First-principles data

| Crystal | Symmetry | Case | Functional | Result | experiment |
|---|---|---|---|---|---|
| LuAg<sub>2</sub>MnO<sub>4</sub> | C2/m, monoclinic | - | SevenNet-0 (machine-learned potential) | wavenumber of the lowest-lying optical phonon at the Brillouin zone centre (negative if imaginary) -192.2 cm-1 | - |
| LuCoMnO<sub>4</sub> | R3m, rhombohedral | - | PET-OMat-S (machine-learned potential) | wavenumber of the lowest-lying optical phonon at the Brillouin zone centre (negative if imaginary) 89.64 cm-1 | - |
| ScInN2 | P4/mmm | -3% uniaxial strain along [110] | r²SCAN | wavenumber of the lowest-lying optical phonon at the Brillouin zone centre (negative if imaginary) 153.0 cm-1 | - |
| trigonal Se | P3<sub>1</sub>21, trigonal | - | PBE | wavenumber of the lowest-lying optical phonon at the Brillouin zone centre (negative if imaginary) 87.19 cm-1 | - |
| KScZr2O6 | Amm2 | - | SevenNet-0+D3(BJ) (machine-learned potential) | wavenumber of the lowest-lying optical phonon at the Brillouin zone centre (negative if imaginary) -68.67 cm-1 | - |
| Pb2HfTiO6 | P4mm | - | SevenNet-l3i5 (machine-learned potential) | wavenumber of the lowest-lying optical phonon at the Brillouin zone centre (negative if imaginary) -65.19 cm-1 | - |
| rock-salt NbC | - | -2.4% (001) biaxial strain | PBEsol | wavenumber of the lowest-lying optical phonon at the Brillouin zone centre (negative if imaginary) 506.4 cm-1 | - |
| cubic SrHfO<sub>3</sub> | - | under 5 GPa pressure | RPBE | wavenumber of the lowest-lying optical phonon at the Brillouin zone centre (negative if imaginary) 60.69 cm-1 | - |
| Si<sub>2</sub>CGe | P3m1, trigonal | -3.6% [0001] uniaxial strain, lateral dimensions fixed | LDA | wavenumber of the lowest-lying optical phonon at the Brillouin zone centre (negative if imaginary) 97.65 cm-1 | - |
| wurtzite BeTe | P63mc | -3.6% biaxial strain in the (0001) plane | PBE | wavenumber of the lowest-lying optical phonon at the Brillouin zone centre (negative if imaginary) 67.49 cm-1; average ε<sub>∞</sub> 7.545 | unstrained BeTe (zinc blende, F-43m): electronic permittivity 7 (298 K, infrared reflection) |
| Sc<sub>2</sub>InN<sub>3</sub> | P-3m1, trigonal | [0001] axis strained uniaxially by -2% | r²SCAN | wavenumber of the lowest-lying optical phonon at the Brillouin zone centre (negative if imaginary) 131.0 cm-1; average ε<sub>∞</sub> 8.350; long-wavelength refractive index n<sub>∞</sub> averaged over polarisation directions 2.890; optical birefringence (extraordinary minus ordinary) -0.084 | - |
| AlBNSb | Pmm2, orthorhombic | - | PBEsol | wavenumber of the lowest-lying optical phonon at the Brillouin zone centre (negative if imaginary) 124.8 cm-1 | - |